DFT results

We ran r2SCAN+rVV10 on TlIn5S8 (C2/m) and found that its mean atomic volume is 23.4 Å³/atom.

We ran a calculation of effective masses (r2SCAN on HSE06's structure, without spin-orbit coupling) on ZnGa2GeO6 (R3) and found that its ⟨m_h*⟩ is 3.15 m0, its electron DOS mass is 0.25 m0, its electron effective mass in the lightest direction is 0.26 m0, its largest principal value of the conduction-band effective mass tensor is 0.26 m0, its energy separation to the next conduction band at the CBM is 3.95 eV and its m*_DOS,h is 5.52 m0.

When NaZnScSe3 (R3m) is calculated with r2SCAN, the mean atomic volume is 23.0 Å³/atom.

When BaMg3Cd2 (P6/mmm) is calculated with r2SCAN, the mass density is 4.36 g/cc, the energy relative to competing phases is 11 meV per atom, the E_coh per atom is 1.76 eV atom⁻¹ and the total density of states (TDOS) at E_F is 0.55 per eV per atom.

When CaZrPt2As2 (P6_3/mmc) is calculated with r2SCAN, the mean atomic volume is 19.8 Å³/atom.

We ran HSE06 on paraelectric LiTaO3 (remark: without LO-TO splitting) and found that its highest phonon wavenumber at q = 0 (without LO–TO splitting) is 931 cm-1.

When MoPN (P3m1) is calculated with r2SCAN, the enthalpy of formation is -0.56 eV atom⁻¹.

We ran r2SCAN on ScZr2S4 (P2/m) and found that its enthalpy of formation is -1.95 eV atom⁻¹.

In the lab, LuIr (Pm-3m) shows a formation enthalpy of -171 kJ/mol, or -0.886 eV/atom (298 K, high temperature calorimetry). When B2 LuIr is calculated with r2SCAN, the enthalpy of formation is -1.01 eV atom⁻¹.

As measured, CuS2 (Pa-3) has a density of 4.24 g/cm³ (pyrite type). When CuS2 (Pa-3) is calculated with r2SCAN, the mass density is 4.38 g/cc, the energy relative to competing phases is 10 meV per atom, the E_coh per atom is 3.45 eV atom⁻¹ and the total density of states (TDOS) at E_F is 0.48 per eV per atom.

We ran r2SCAN+rVV10 on Ti6C3O4 (C2/m) and found that its largest plasma energy ħω_p along any direction is 5.62 eV and its difference between the maximum and minimum plasma frequencies is 3.42 eV.

We ran r2SCAN+rVV10 on LiTlS (P4/nmm) and found that its mean atomic volume is 21.4 Å³/atom.

We ran r2SCAN on KP8 (P1) and found that its enthalpy of formation is -0.20 eV atom⁻¹.

When MgMnSeS (P4/nmm) is calculated with r2SCAN, the maximum eigenvalue of the hole effective-mass tensor is 31.34 m0, the vertical energy spacing from the valence band edge to the next band below is 0.45 eV, the smallest splitting between the lowest and next conduction bands near the conduction band minimum is 0.17 eV and the minimum energy spacing between the highest and second-highest valence bands near the band edge is 0.21 eV.

In the lab, Na2ZnO2 (phase not stated) shows a formation enthalpy of -1.63 eV/atom (298 K). We ran r2SCAN on Na2ZnO2 (P2_1/c) and found that its enthalpy of formation is -1.54 eV atom⁻¹.

When RbH2I2Br (Imm2) is calculated with HSE06, the calculated direct band gap is 5.53 eV.

When ordered In0.5Al0.5N (Pna2_1) is calculated with r2SCAN, the static dielectric constant κ is 10.2.

We ran G0W0@r2SCAN on LiMgBO3 (C2/c) and found that its minimum direct band gap E_g (G0W0 on r2SCAN) is 8.51 eV and its direct QP gap minus fundamental QP gap (G_0W_0 from r2SCAN) is 0.06 eV.

We ran r2SCAN on SrPtBe (P2_13) and found that its mass density is 7.69 g/cc, its energy relative to competing phases is 77 meV per atom, its E_coh per atom is 4.40 eV atom⁻¹ and its total density of states (TDOS) at E_F is 0.49 per eV per atom.

We ran HSE06 on Li2BiSbS4 (C2) and found that its mean atomic volume is 21.2 Å³/atom.

When Be7SiN6 (P31m) is calculated with r2SCAN, the mean atomic volume is 7.2 Å³/atom.

We ran r2SCAN+rVV10 on CaCuI3 (C2/m) and found that its mean atomic volume is 34.8 Å³/atom.

When GeAsSe (C2/m) is calculated with r2SCAN+D4, the net magnetic moment μ is 0.00 μ_B/atom.

When Sn3F8 (P2_1/c) is calculated with rev-vdW-DF2, at 0 K, by one route, the spontaneous polarization is 0.0 μC/cm2.

When NaCaBO3 (P6_3/m) is calculated with r2SCAN, the r2SCAN-calculated ε_inf is 2.65.

When Sr2CdO2Cl2 (C2/m) is calculated with r2SCAN, the mean atomic volume is 21.7 Å³/atom.

We ran r2SCAN+rVV10 on NaBa4Nb3S12 (P1) and found that its mean atomic volume is 30.0 Å³/atom.

When ordered In0.5Ga0.5F2 (Cmcm) is calculated with r2SCAN, the mass density is 4.57 g/cc, the energy relative to competing phases is 29 meV per atom and the E_coh per atom is 3.99 eV atom⁻¹.

When PbGe2S3 (Cmc2_1) is calculated with vdW-DF3-opt2, the mean atomic volume is 22.8 Å³/atom.

When Y2RuH6 (Fm-3m) is calculated with linear response in r2SCAN, the electron-phonon coupling constant λ (r2SCAN) is 0.52.

We ran r2SCAN on Ag2PdCl4 (P4/mmm) and found that its net magnetic moment μ is 0.00 μ_B/atom.

When LaLuAg2Te4 (Cmm2) is calculated with r2SCAN+rVV10, the mass density is 7.11 g/cc, the energy relative to competing phases is 48 meV per atom and the E_coh per atom is 4.21 eV atom⁻¹.